the gas-phase reaction SbMe3 + HF → SbMe2F + CH4 was studied in ωB97M(2)//PBE0-D3(BJ) (remark: not checked against measurements; the barrier from the reactants' complex may be much higher), where its H$_{TS}$ − ΣH(separated reactants) at 298 K, one step equals 131.6 kJ mol⁻¹.
the gas-phase reaction CrO2(OiPr)2 → CrO2H(OiPr) + Me2CO was studied in r2SCAN-D4//PBE0-D3(BJ) (remark: not checked against measurements), where its enthalpy of activation at 298 K (one step) equals 196.2 kJ mol⁻¹.
the SiH(CH$_{3}$)$_{2}$ + H$_{2}$O abstraction channel of the gas-phase SiH$_{2}$(CH$_{3}$)$_{2}$ + OH reaction was studied in PBE0-D3(BJ)//ωB97X-D3(BJ) (remark: the same calculation in ωB97M-V missed its lab check on activation energies), where its ΔH‡(298 K) relative to separated reactants on the doublet surface equals -8.8 kJ mol⁻¹.
Within rev-vdW-DF2//PBE0-D3(BJ), the gas-phase reaction CH3C(CH2)OH → CH2CCH2 + H2O (remark: the same calculation in ωB97M-V missed its lab check on main-group barriers) is found to have an activation enthalpy at 298 K (one step) of 297.4 kJ mol⁻¹.
Within r2SCAN-D4//ωB97X-D3(BJ), the gas-phase reaction MoO$_{2}$F$_{2}$ + CH$_{3}$OH → MoO$_{2}$(CH$_{3}$O)F + HF (remark: the same calculation in ωB97M-V missed its lab check on activation energies; the saddle lies below the separated products) is found to have an activation enthalpy at 298 K relative to the separated reactants on the singlet surface of -2.4 kJ mol⁻¹.
Within PBE0-D3(BJ), the gas-phase reaction AlH2Et → AlH3 + C2H4 (remark: the same calculation in ωB97M-V missed its lab check; the saddle lies below the separated products) is found to have an enthalpy of activation at 298 K (one step) of 111.4 kJ mol⁻¹ and a single-step entropy of the transition state relative to the reactants at 298 K and 1 bar of -22 J/(mol K).
Within ωB97M-V//ωB97X-D3(BJ), the ZnCl + SiH$_{3}$Cl abstraction channel of the gas-phase ZnCl$_{2}$ + SiH$_{3}$ reaction (remark: this method missed its lab check on activation energies) is found to have a ΔH‡(298 K) relative to separated reactants on the doublet surface of 5.5 kJ mol⁻¹.
Within PBE0-D3(BJ), the gas-phase reaction Si(tBu)(OMe)3 → SiH(OMe)3 + Me2C=CH2 (remark: not checked against measurements) is found to have an enthalpy of activation at 298 K (one step) of 328.3 kJ mol⁻¹ and a single-step entropy of the transition state relative to the reactants at 298 K and 1 bar of -19 J/(mol K).
Within PBE0-D3(BJ)//ωB97X-D3(BJ), the gas-phase ligand exchange Si(CH3)3(N(CH3)2) + Si2H6 → SiH(CH3)3 + CH3N(CH3)SiH2SiH3 (remark: not checked against measurements) is found to have an activation enthalpy at 298 K relative to the separated reactants on the singlet surface of 108.1 kJ mol⁻¹.
the gas-phase reaction cyclo[C(CH2CH3)(SiI3)CHCHCHCH] → cyclo[C(CHCH3)CHCHCHCH] + SiHI3 was studied in optB88-vdW//PBE0-D3(BJ) (remark: the same calculation in ωB97M-V missed its lab check on main-group barriers), where its activation enthalpy at 298 K (one step) equals 253.4 kJ mol⁻¹.
the gas-phase reaction TeI2 + NH3 → TeI(NH2) + HI was studied in ωB97M-V (remark: not checked against measurements; the saddle lies below the separated products; the barrier from the reactants' complex may be much higher), where its H$_{TS}$ − ΣH(separated reactants) at 298 K, one step equals 72.4 kJ mol⁻¹, its one-step Gibbs free energy barrier at 298 K and 1 bar relative to the separated reactants equals 117 kJ mol⁻¹, its one-step Gibbs free energy barrier at 500 K and 1 bar relative to the separated reactants equals 149 kJ mol⁻¹, its one-step Gibbs free energy barrier at 700 K and 1 bar relative to the separated reactants equals 181 kJ mol⁻¹ and its ΔS^‡ of the elementary step at 298 K and 1 bar, vs. separated reactants equals -150 J/(mol K).
the gas-phase oxidative addition Ir(acac)(cod) + NH3 → IrH(acac)(NH2)(cod) (acac: acetylacetonate, cod: 1,5-cyclooctadiene) was studied in r2SCAN-D4//ωB97X-D3(BJ) (remark: the same calculation in ωB97M-V missed its lab check on activation energies), where its activation enthalpy at 298 K relative to the separated reactants on the singlet surface equals 116.6 kJ mol⁻¹.
Within PBE0-D3(BJ), the gas-phase reaction BiMe3 + HF → BiMe2F + CH4 (remark: not checked against measurements; the barrier from the reactants' complex may be much higher) is found to have a H$_{TS}$ − ΣH(separated reactants) at 298 K, one step of 90.6 kJ mol⁻¹ and a ΔS^‡ of the elementary step at 298 K and 1 bar, vs. separated reactants of -132 J/(mol K).
Within CCSD(T)//PBE0-D3(BJ), the gas-phase reaction Te(OEt)2 + NH3 → Te(NH2)(OEt) + EtOH (remark: not checked against measurements; the barrier from the reactants' complex may be much higher) is found to have a H$_{TS}$ − ΣH(separated reactants) at 298 K, one step of 77.0 kJ mol⁻¹.
Within PBE0-D3(BJ), the gas-phase reaction vtms → SiH(CH3)3 + C2H2 (vtms: vinyltrimethylsilane, SiC5H12) (remark: the same calculation in ωB97M-V missed its lab check on main-group barriers) is found to have an activation enthalpy at 298 K (one step) of 366.3 kJ mol⁻¹ and an entropy change on activation at 298 K and 1 bar, one step of 6 J/(mol K).
Within PW6B95-D3(BJ)//ωB97X-D3(BJ), MoCl$_{4}$ + H$_{2}$O → MoH(OH)Cl$_{4}$ (gas phase, oxidative addition) (remark: the same calculation in ωB97M-V missed its lab check on activation energies) is found to have an activation enthalpy at 298 K relative to the separated reactants on the singlet surface of 205.1 kJ mol⁻¹.
Within ωB97M-V, the gas-phase reaction Pd(hfac)2 + H2 → PdH(hfac) + Hhfac (hfac: hexafluoroacetylacetonato) (remark: not checked against measurements; the saddle lies below the separated products; oxidative addition wasn't searched) is found to have a H$_{TS}$ − ΣH(separated reactants) at 298 K, one step of 95.8 kJ mol⁻¹, a one-step Gibbs free energy barrier at 298 K and 1 bar relative to the separated reactants of 123 kJ mol⁻¹, a one-step Gibbs free energy barrier at 500 K and 1 bar relative to the separated reactants of 144 kJ mol⁻¹, a one-step Gibbs free energy barrier at 700 K and 1 bar relative to the separated reactants of 165 kJ mol⁻¹ and a ΔS^‡ of the elementary step at 298 K and 1 bar, vs. separated reactants of -93 J/(mol K).
Within PBE0-D3(BJ)//ωB97X-D3(BJ), the gas-phase reaction HfI4 + SiH3NHSiH3 → Hf(N(SiH3)2)I3 + HI (second reactant: a molecular model of an imide bridge; surface modeled: silicon nitride) (remark: not checked against measurements; another of the model's groups binds in the highest saddle, which may lie too low) is found to have an activation enthalpy at 298 K relative to the separated reactants on the singlet surface of 51.9 kJ mol⁻¹.
the gas-phase reaction HfCpCl3 + cyclo[CH2SiH2CH2SiH2] → Hf(CH2SiH2CH2SiH2Cl)CpCl2 (second reactant: a molecular model of a carbosilane ring of two Si; surface modeled: a low-k organosilicate) was studied in r2SCAN-D4//ωB97X-D3(BJ) (remark: not checked against measurements; another of the model's groups binds in the highest saddle, which may lie too low), where its activation enthalpy at 298 K relative to the separated reactants on the singlet surface equals 122.2 kJ mol⁻¹.
Within ωB97M(2)//PBE0-D3(BJ), the gas-phase reaction SiMe3(NEt2) + HF → SiMe2F(NEt2) + CH4 (remark: not checked against measurements; the barrier from the reactants' complex may be much higher) is found to have a H$_{TS}$ − ΣH(separated reactants) at 298 K, one step of 134.9 kJ mol⁻¹.
Within CCSD(T)//PBE0-D3(BJ), the gas-phase reaction TaF4(NEt2) → TaHF4 + EtN=CHMe (remark: not checked against measurements; the saddle lies below the separated products) is found to have an enthalpy of activation at 298 K (one step) of 171.3 kJ mol⁻¹.
Within rev-vdW-DF2//PBE0-D3(BJ), the gas-phase reaction Al(iPr-amd)(CH3)2 → Al(CH3)3 + CH3CH(CH3)NCNCH(CH3)CH3 (iPr-amd: N,N'-diisopropylacetamidinate) (remark: the same calculation in ωB97M-V missed its lab check on main-group barriers; the saddle lies below the separated products; a bond opens before this saddle, over an unknown barrier) is found to have an activation enthalpy at 298 K (one step) of 223.4 kJ mol⁻¹.
Within PBE0-D3(BJ), the gas-phase reaction Y(vinyl)3 → YH(vinyl)2 + C2H2 (remark: not checked against measurements; the saddle lies below the separated products) is found to have an enthalpy of activation at 298 K (one step) of 155.9 kJ mol⁻¹ and a single-step entropy of the transition state relative to the reactants at 298 K and 1 bar of -3 J/(mol K).
the gas-phase oxidative addition IrCp(CO) + CH3OH → IrH(CH3O)Cp(CO) was studied in PBE0-D3(BJ)//ωB97X-D3(BJ) (remark: the same calculation in ωB97M-V missed its lab check on activation energies; strong spin-orbit coupling is left out), where its activation enthalpy at 298 K relative to the separated reactants on the singlet surface equals -41.2 kJ mol⁻¹.
Within PBE0-D3(BJ)//ωB97X-D3(BJ), the formation of Pt(SiH2Cl)Cl3(CO)2 from PtCl2(CO)2 and SiH2Cl2 by gas-phase oxidative addition (remark: the same calculation in ωB97M-V missed its lab check on activation energies; part of the path wasn't followed, so the barrier may be higher) is found to have an activation enthalpy at 298 K relative to the separated reactants on the singlet surface of 179.4 kJ mol⁻¹.
the gas-phase reaction Cu(acac)2 + HF → CuF(acac) + Hacac (acac: acetylacetonato) was studied in r2SCAN-D4//PBE0-D3(BJ) (remark: not checked against measurements; the saddle lies below the separated products; the barrier from the reactants' complex may be much higher), where its H$_{TS}$ − ΣH(separated reactants) at 298 K, one step equals 6.9 kJ mol⁻¹.
the gas-phase addition of CH$_{3}$OH to rhodium mono(acetylacetonate) producing RhH(CH$_{3}$O)(acac) (acac: acetylacetonate) was studied in r2SCAN-D4//ωB97X-D3(BJ) (remark: the same calculation in ωB97M-V missed its lab check on activation energies; a ground state's spin is unsure), where its enthalpic barrier at 298 K from infinitely separated reactants along the triplet reaction path equals -14.7 kJ mol⁻¹.
Within ωB97M-V//PBE0-D3(BJ), the gas-phase reaction cyclo[CH(SiI3)CHCHCHCH] → cyclo[C(SiI2)CHCHCHCH] + HI (remark: this method missed its lab check on main-group barriers) is found to have an activation enthalpy at 298 K (one step) of 278.8 kJ mol⁻¹.
the gas-phase reaction IrF5 + H2 → IrHF4 + HF was studied in PBE0-D3(BJ) (remark: not checked against measurements; oxidative addition wasn't searched), where its H$_{TS}$ − ΣH(separated reactants) at 298 K, one step equals -8.7 kJ mol⁻¹ and its ΔS^‡ of the elementary step at 298 K and 1 bar, vs. separated reactants equals -132 J/(mol K).
Within PBE0-D3(BJ)//ωB97M-V, the gas-phase reaction Mo(NMe2)6 → MoH(NMe2)5 + MeN=CH2 (remark: not checked against measurements) is found to have an enthalpy of activation at 298 K (one step) of 236.5 kJ mol⁻¹.
Within r2SCAN-D4//ωB97X-D3(BJ), the gas-phase reaction MoCp2 + HOSiH2OSiH2OH → MoH(OSiH2OSiH2OH)Cp2 (second reactant: a molecular model of a pair of neighbouring silanols; surface modeled: silica) (remark: not checked against measurements; a proton relay through the neighboring OH wasn't searched, and can be far lower) is found to have an enthalpic barrier at 298 K from infinitely separated reactants along the triplet reaction path of 40.0 kJ mol⁻¹.
the gas-phase reaction Ta(OMe)5 + H2 → TaH(OMe)4 + MeOH was studied in ωB97M(2)//PBE0-D3(BJ) (remark: not checked against measurements; the saddle lies below the separated products), where its H$_{TS}$ − ΣH(separated reactants) at 298 K, one step equals 109.4 kJ mol⁻¹.